DFT results

r²SCAN gives MgCu (space group Pm-3m) an incompressibility of 77 GPa.
r²SCAN predicts that ZnSiCO (space group R3m) has a mass per unit volume of 4.66 g/cm^3, a signed distance to the hull of all other phases (positive above) of 166 meV atom⁻¹ and a cohesive energy of 5.19 eV per atom.
r²SCAN gives trigonal BaSi2 (space group P-3m1) a total magnetic moment per atom of 0.0 μ_B/atom.
r²SCAN predicts that K3Y2ScS6 (space group C2/m) has an incompressibility of 49 GPa.
r²SCAN gives Mg2ZnO3 (space group I4/mmm) a cell volume per atom of 9 Å3/atom.
r2SCAN+rVV10 predicts that WSb2O8 (space group Pc) has a total magnetic moment per atom of 0.0 μ_B/atom.
r²SCAN gives NiP2 (space group Pnnm) a total magnetic moment per atom of 0.0 μ_B/atom.
r²SCAN gives AlSn2Ge2TaO12 (space group Cmm2) a total magnetic moment per atom of 0.0 μ_B/atom.
r2SCANh gives CaBi2O4 (space group C2/c) a static ε_r of 16.
r2SCAN+rVV10 predicts that Na2LuS2 (space group P-3m1) has an incompressibility of 29 GPa.
r²SCAN gives LuW2C3 (space group P63/mmc) a shear modulus of 190 GPa and a modulus of elasticity in tension of 470 GPa.
Boltzmann equation in r2SCAN predicts that CdGa2GeAs4 (space group I-42m) (temperature: 300) has an orientationally averaged κ_lat at 300 K from r2SCAN of 13.0 W m⁻¹ K⁻¹, a smallest eigenvalue of the κ_L tensor at 300 K (r2SCAN-BTE) of 12.70 W m⁻¹ K⁻¹, a lattice thermal conductivity anisotropy ratio κ_max/κ_min at 300 K (BTE, r2SCAN) of 1.03, an average phonon linewidth-to-frequency ratio at 300 K from the Boltzmann transport equation with r2SCAN of 0.81 % and a Wigner coherence term as a fraction of the total lattice thermal conductivity at 300 K (r2SCAN, Boltzmann transport) of 0.92 %.